Calculated properties

HfIr₆Sc₃Zr₂ (No. 12) was studied in DFT-r2SCAN, where its heat of formation equals -1.0 eV atom⁻¹.
Y3Sc2InN6 (Cmmm) was studied in DFT-HSE06, where its heat of formation equals -1.5 eV atom⁻¹.
KAcTe2 (P63/mmc) was studied in DFT-r2SCAN, where its heat of formation equals -1.8 eV atom⁻¹.
Within MS1, As₃Be₄Na (No. 166) is found to have a heat of formation of -0.3 eV atom⁻¹.